Computed values

| crystal | symmetry | system | functional | remark | result |
|---|---|---|---|---|---|
| AgLi4NBr2 | R-3m | - | r²SCAN | doubtful | mean electronic relative permittivity 4.611; long-wavelength refractive index (mean over directions) 2.147 |
| Zn4Se3SF4 | P1 | - | GGA-PBEsol | - | mean electronic relative permittivity 4.188; long-wavelength refractive index (mean over directions) 2.046 |
| Al3BAs2P2 | Fmm2 | - | GGA-PBEsol | doubtful | mean electronic relative permittivity 10.07; long-wavelength refractive index (mean over directions) 3.173 |
| Mg4Te2SSe | Pmm2 | - | r²SCAN | - | mean electronic relative permittivity 4.573; long-wavelength refractive index (mean over directions) 2.139 |
| ZrSi3C4 | P-4m2 | - | r²SCAN | doubtful | mean electronic relative permittivity 9.353; long-wavelength refractive index (mean over directions) 3.058 |
| CsRb4AgO2Te | P4/mmm | - | GAM | doubtful | mean electronic relative permittivity 3.597; long-wavelength refractive index (mean over directions) 1.897 |
| barium indium aluminum telluride BaInAlTe4 | P4/nbm | - | GGA-PBEsol | doubtful | mean electronic relative permittivity 8.367; long-wavelength refractive index (mean over directions) 2.893 |
| Cs2GeF2Cl4 | I4/mmm | at 1 GPa | GGA-PBEsol | - | mean electronic relative permittivity 2.778; long-wavelength refractive index (mean over directions) 1.667; birefringence (extraordinary less ordinary index) -0.071 |